Simulation summary

| formula | symmetry | case | functional | result |
|---|---|---|---|---|
| barium gold zinc arsenide Ba3Au2Zn2As4 | P-3m1 | -1.5% uniaxial strain along [1-100] | r2SCAN | volume 26 Å³ per atom |
| intermetallic Ti4TaCu3 | P4/mmm | - | r2SCAN | lattice constant a 2.825 Å; lattice constant c 15.11 Å; density 7.756 g/cm³; mean distance to the nearest neighbour 2.702 Å |
| In5NAs4 | R3m | - | r2SCAN | density of states within about 0.2 eV of the Fermi level 0.071 states/eV per atom |
| intermetallic Ca3AgMg2 | P4/mmm | - | r2SCAN | formation energy -0.1 eV per atom |
| nickel gallium sulfide NiGa2S4 | C2/m | -4.5% uniaxial strain along [010] | optB88-vdW+U | magnetic moment 0.0 μB per atom |
| intermetallic Sc8Zr2ZnHg | I4/mmm | - | r2SCAN | density 4.848 g/cm³; mean distance to the nearest neighbour 3.079 Å; lattice constant a 4.591 Å; lattice constant c 26.26 Å; mean distance from Zn to its 8 nearest neighbours 2.960 Å; mean distance from Hg to its 8 nearest neighbours 2.960 Å |
| Hg3SbI3 | Pm | - | PET-OMAD-S (machine-learned potential) | bulk modulus 14 GPa |
| AlGaCdSTe3 | P1 | - | TM | volume 29 Å³ per atom |